TbPtIn$_{5}$(001) (P4/mmm, #123)
functional: r2SCAN meta-GGA
E$_{surf}$: 0.85 J m⁻²

Dy$_{3}$Ir$_{7}$B$_{2}$ (R$\bar{3}$m, #166)
functional: r2SCAN meta-GGA
modulus of rigidity: 85 GPa
elastic modulus: 227 GPa

LiCdBO3 (P-1)
functional: AFQMC on cohesion (against r2SCAN)
ΔE$_{coh}$ (AFQMC − DFT): -0.03 eV atom⁻¹

Cu8Ga (I4/mmm)
functional: r2SCAN meta-GGA
E$_{form}$: -0.04 eV atom⁻¹